RuAl3 (space group P42/mnm) by HSE06 hybrid DFT => median optical transition energy 3.756 eV
tetragonal Sc₃Cu₂Al(101) surface (space group No. 123), 6.1 Å thick by DFT (PBEsol) => γ_surf 1.71 J m-2
Fe6Co (space group R-3), (11-20) surface, 10.5 Å film by PBEsol+DMFT => largest paramagnetic-state d-shell local moment at long times 2.529 μB, max. instantaneous d moment 2.753 μB
monoclinic In₇AlP₄As₄ (space group No. 6) by r2SCAN meta-GGA => ΔEf -0.40 eV/atom
tetragonal Ti₂MoCu (space group No. 123) by HSE06 hybrid DFT => D(E) averaged from about 0.2 eV below to about 0.2 eV above EF 0.756 states/eV per atom, ⟨vF⟩ 4.174 10⁵ m/s
Cu4Zn2SnGeSeS3Te4 (space group Cm) by r2SCAN meta-GGA => computed band gap 0.00 eV
V7Sn (space group I4/mmm), Nb substituting for V (8-fold site), 1 in 28 by DFT (PBEsol) => D(E) averaged from about 0.4 eV below to about 0.4 eV above EF 1.206 states/eV per atom
tetragonal ScPt₂Zn(110) surface (space group No. 123), 9.3 Å thick by HSEsol => D(E) averaged from about 0.2 eV below to about 0.2 eV above EF 0.247 states/eV per atom
LiSnAs (space group R-3m), (10-11) surface, 14.4 Å film by DFT (PBEsol) => nearest-neighbor distance averaged over all atoms 2.645 Å, slab thickness d between the centres of the outermost atoms 12.87 Å, minimum atomic pair distance r_min 2.571 Å
tetragonal Ag₂ZnIn (space group No. 139), Au incorporated on the Ag sublattice, 1 out of 16 by r2SCAN+D4+SOC (remark: doubtful: it includes the strain energy of another functional's geometry) => substitution energy E_sub -0.33 eV
tetragonal Ca₂Pt₃InAl₄ (space group No. 115), neutral Pt vacancy (5-fold site), relative to the pure elements, supercell of 30 atoms by rev-vdW-DF2 (remark: doubtful: it includes the strain energy of another functional's geometry) => defect formation energy 3.19 eV
triclinic Ba₂Se₃(010) surface (space group No. 2), 19.6 Å thick by HSE06 hybrid DFT => computed band gap 2.25 eV
hexagonal HfMoSi(101̄0) surface (space group No. 189), 18.2 Å thick by r2SCAN meta-GGA => γ_surf 2.48 J m-2
rhombohedral Pt₄CuAl₇ (space group No. 160), neutral Cu on the Al site (site 1 of 7), relative to the pure elements, supercell of 48 atoms by SevenNet-0 (machine-learned potential) => defect formation energy 1.56 eV
monoclinic CaMgNi₃O₈ (space group No. 8) by r2SCAN meta-GGA => conduction-band effective mass 1.80 m_e
Bi2In2Sb2Te9 (space group Cm), sheet, 1 layer by rVV10 => electron affinity (EA) 4.99 eV